{"formula": "Nb2WAu2", "sg": "I4/mmm", "xc": "LDA", "ΔH_f [eV atom⁻¹]": -0.16}
{"formula": "TiSnS2Te2", "sg": "P3m1", "xc": "r²SCAN", "remark": "doubtful: it includes the strain energy of another functional's geometry", "ΔH_f [eV atom⁻¹]": -0.67}
{"formula": "Sc2O3", "sg": "Immm", "lab value": "Sc2O3 (cubic, Ia-3): formation enthalpy = -1909 kJ/mol, or -3.957 eV/atom", "xc": "PBEsol", "ΔH_f [eV atom⁻¹]": -3.58}
{"formula": "Zn2SnO4", "sg": "Cmmm", "xc": "r²SCAN", "ΔH_f [eV atom⁻¹]": -1.71}
{"formula": "Hf4InGaO2", "sg": "P-6m2", "xc": "HSE06", "ΔH_f [eV atom⁻¹]": -1.27}
{"formula": "VCr2", "sg": "I4/mmm", "xc": "RPA@r²SCAN", "ΔH_f [eV atom⁻¹]": -0.06}
{"formula": "MgWRu2", "sg": "P4/mmm", "xc": "r²SCAN", "ΔH_f [eV atom⁻¹]": -0.13}
{"formula": "Ga3Sb2", "sg": "P-3m1", "xc": "WC", "remark": "doubtful: it includes the strain energy of another functional's geometry", "ΔH_f [eV atom⁻¹]": 0.03}
{"formula": "Al6PAs4Sb", "sg": "P3m1", "xc": "PBEsol", "ΔH_f [eV atom⁻¹]": -0.37}
{"formula": "IrAg2CuAl4", "sg": "P3m1", "xc": "r²SCAN+rVV10+SOC", "remark": "doubtful: it includes the strain energy of another functional's geometry", "ΔH_f [eV atom⁻¹]": -0.27}
{"formula": "Sc4IrZn3", "sg": "P4/mmm", "xc": "r²SCAN+SOC", "ΔH_f [eV atom⁻¹]": -0.62}
{"formula": "Cs2NaInBr4", "sg": "P2/m", "xc": "SevenNet-l3i5 (machine-learned potential)", "ΔH_f [eV atom⁻¹]": -1.52}
{"formula": "Zn2Cd3SSe4", "sg": "Imm2", "xc": "PET-OMat-S (machine-learned potential)", "ΔH_f [eV atom⁻¹]": -0.66}
{"formula": "Sc2Au2C", "sg": "R-3m", "xc": "r²SCAN+D3(BJ)+SOC", "remark": "doubtful: it includes the strain energy of another functional's geometry", "ΔH_f [eV atom⁻¹]": -0.62}
{"formula": "ZrTiAg", "sg": "P4/nmm", "xc": "PBEsol", "ΔH_f [eV atom⁻¹]": -0.10}
{"formula": "KLiMgSe2", "sg": "I-4m2", "xc": "vdW-DF-cx", "ΔH_f [eV atom⁻¹]": -1.38}
{"formula": "LaTiC", "sg": "Pmmn", "xc": "SG4", "ΔH_f [eV atom⁻¹]": -0.43}
{"formula": "BaMgTe2", "sg": "Pnma", "xc": "PBEsol+D3", "remark": "doubtful: it includes the strain energy of another functional's geometry", "ΔH_f [eV atom⁻¹]": -1.31}
{"formula": "MgZnGe2O6", "sg": "C2/c", "xc": "MACE-MPA-0 (machine-learned potential)", "ΔH_f [eV atom⁻¹]": -2.01}
{"formula": "EuAs2O4I", "sg": "P4/mmm", "xc": "HSE06", "ΔH_f [eV atom⁻¹]": -1.42}
{"formula": "Sn2ZnO2Cl2", "sg": "C2/m", "xc": "LDA", "remark": "doubtful: it includes the strain energy of another functional's geometry", "ΔH_f [eV atom⁻¹]": -1.49}
{"formula": "Lu4Se5S", "sg": "Pm", "xc": "AM05", "remark": "doubtful: it includes the strain energy of another functional's geometry", "ΔH_f [eV atom⁻¹]": -1.76}
{"formula": "Zr2RuRh", "sg": "Fm-3m", "xc": "LDA", "remark": "doubtful: it includes the strain energy of another functional's geometry", "ΔH_f [eV atom⁻¹]": -0.67}
{"formula": "Ba3BeN2Se", "sg": "P4/mmm", "xc": "PBEsol", "ΔH_f [eV atom⁻¹]": -0.92}